Calculated properties

r²SCAN+U+rVV10 gives Sn2WF8 in C2/m, #12 a formation energy of -2.53 eV/atom. r2SCAN meta-GGA gives Sc3Fe8Al in R3m, #160 a formation energy of -0.15 eV/atom. r2SCAN meta-GGA predicts that Pd5ZnAl2 in I4/mmm, #139 has a formation energy of -0.71 eV/atom. r2SCAN meta-GGA predicts that BaIrCuGa in R3m, #160 has a formation energy of -0.38 eV/atom.